Computed values

According to PBEsol, BaMnWO6 (P312) has an elastic Debye temperature of 355.7 K.
At the PBEsol level, zinc on the aluminum site in Au5Al2 (P-1) (site fraction 1/8) shows a density of states within about 0.4 eV of the Fermi level of 0.291 states/eV per atom.